DFT results

gas-phase reaction ScCl3(NHMe2) → ScCl3 + HNMe2; ωB97M(2)//PBE0-D3(BJ) (remark: not checked against measurements); DH_298 (bond dissociation enthalpy) 179.8 kJ mol⁻¹
the third intermediate in the aqueous cleavage of the Si-N bond of Si(NH2)3-NHSiH3 (a cluster model of silicon nitride) by water, 3 further explicit waters, in pure water, associative path; at this point: adduct; B3LYP-D4/C-PCM; r(Si–N_leaving) 2.056 Å; new Si–O bond length 1.611 Å; new bond–leaving group bond angle 90 degrees
reaction NH* + O* → OH* + N* on Al-terminated Al3Ti(110); harmonic transition-state theory on RPBE//rev-vdW-DF2; base-10 logarithm of the per-site forward rate constant in s⁻¹ at 200 °C and unit coverages 2.8; base-10 logarithm of the per-site forward rate constant in s⁻¹ at 300 °C and unit coverages 4.5; base-10 logarithm of the per-site forward rate constant in s⁻¹ at 400 °C and unit coverages 5.7; log10 k_b (s⁻¹ per site, unit coverages) at 300 °C 12.9
AlCl2F(a) → AlClF(a) + Cl(a) on NiAl(110)-Al/Ni; harmonic transition-state theory on rev-vdW-DF2 (remark: this method missed its lab check on barriers); log10 of the forward rate coefficient in s⁻¹ at 200 °C 9.2; log10 of the forward rate coefficient in s⁻¹ at 300 °C 9.9; log10 of the forward rate coefficient in s⁻¹ at 400 °C 10.3; log10 k_b (s⁻¹ per site, unit coverages) at 300 °C 11.7; log10 of the probability of reaction per surface impingement from the gas at 300 °C 0.0
dissociative ionization of gaseous TiCl4(OH2) to TiCl4⁺ + H2O + 2e⁻ by electron impact; PBE0-D3(BJ)//ωB97X-D3(BJ) (remark: not checked against measurements); minimum energy thermochemically required for the reaction at 0 K 11.44 eV
(2×1)-O/W(110) with 1/2 ML of O at 3-fold sites, reaction Hf(NMe2)4 → Hf(NMe2)3* + NMe2* (dissociative adsorption), 1.13 nm² cell; r2SCAN+rVV10 (remark: crowded by its periodic images; the saddle covers only a later part of the step); ZPE correction to E_a (initial state of the path as reference) -0.01 eV; ΔZPE of the transition state relative to the separated reactants 0.02 eV
bare Co(0001), ordered monolayer of the amine C18H39N (R-NH2 → RNH2*, R = octadecyl), 5.44 molecules per nm², 2 per cell; rev-vdW-DF2 (remark: this kind of calculation missed its lab check; such changes were mostly too negative); work function difference (coated minus uncoated) -3.24 eV
the reaction CH2NC* → CH2* + CN* on Mo(110); optB88-vdW//rev-vdW-DF2 (remark: the same calculation in rev-vdW-DF2 missed its lab check); activation energy from the adsorbed reactant 0.66 eV
HfO2 in the polar orthorhombic Pca2_1 structure with Gd replacing 12.5% and Ge replacing 6.25% of the cations, charge-balanced by vacancies on 3.12% of the O sites, stress-free, one quasi-random Hf26Gd4Ge2O62 cell; HSE (remark: not checked against measurements); lattice parameter a 5.256 Å; cell length b 5.099 Å; c 5.118 Å
ZnCl2* on Zn-precovered Rh(111), 11.9 Zn nm⁻², 1.01 nm² cell; rev-vdW-DF2 (remark: the surface itself rearranges; an adsorbed state may be short-lived); d(Zn_ads–Rh_surf), shortest 2.57 Å; d(Cl_ads–Zn_surf), shortest 2.25 Å; d_max(Zn-Cl) within the adsorbate 2.52 Å
amorphous oxide of In and Zn in the atomic ratio 5:1, O atom (bonded to 4 In; 2.96 Å from the defect) at interstitial H (charge -1; as H on metal; nearest metals In at 1.8 Å, In at 2.6 Å, In at 2.7 Å, In at 3.0 Å and In at 3.1 Å); r²SCAN (remark: such values missed their lab check; a learned potential made the glass; usually not the lowest form at this charge); C_Q (e²qQ/h) of ¹⁷O -1.84 MHz; asymmetry parameter of the nuclear quadrupole interaction 0.16
otherwise H-covered Si(001)-2×1, band of the bend of GeH bonded to Ge and two Si (2 modes per cell) at the reacting site after the step AsH3(g) → AsH2* + H* (at the two atoms of one dimer (bare Ge and bare Ge)), 2.4 nm² cell; r2SCAN+rVV10 (remark: the product may have lower forms); harmonic band position averaged over modes with intensities as weights 568 cm^-1; harmonic frequency with H replaced by D 405 cm^-1
pristine Ru(0001) after an uptake of 11.9 Cl atoms nm⁻², recoil ejection of Cl from the surface, kick along the outward normal to the Cl atom, which has 1 Cl-Ru bond to the surface and is outermost, 0.76 nm² cell at 0 K; r2SCAN molecular dynamics (remark: this method missed its lab check on differences between elements' cohesive energies); energy threshold for recoil-induced ejection (E_thr) 2.85 eV; ratio of the recoil energy threshold to the removal energy with atoms held fixed 1.00
the gas-phase insertion GeCl4 + SiCl2 → GeCl3SiCl3; ωB97X-D3(BJ); Hirshfeld charge of the germanium atom in the product 0.31 e; Hirshfeld charge of the silicon atom in the product 0.27 e
a-In–Ga–Zn–O with cation ratio In:Ga:Zn = 3:1:1, In atom (bonded to 5 O; 3.22 Å from the defect) at an O vacancy holding one H (charge -1; as H on metal; the missing O was bonded to 2 In and 1 Zn; nearest metals In at 1.6 Å, In at 2.1 Å, In at 2.2 Å, Zn at 2.6 Å and Zn at 3.1 Å); r²SCAN (remark: not checked against measurements; a learned potential made the glass; it may ionize in a larger cell; metals trap two of the electrons, and in HSE06 such forms are almost never as stable as charge +1; without the cell's charged background, about 0.2 eV higher per unit of positive charge; with the core hole its sign may differ); initial-state indium 1s core-electron binding energy minus its mean value in the film without defects 0.31 eV; change in the atom's initial-state In 1s binding energy on introducing the defect -0.15 eV
SrHg3 (P63/mmc), r2SCAN structure; GGA-PBEsol; v_F (Fermi-surface average) 7.79 ×10⁵ m/s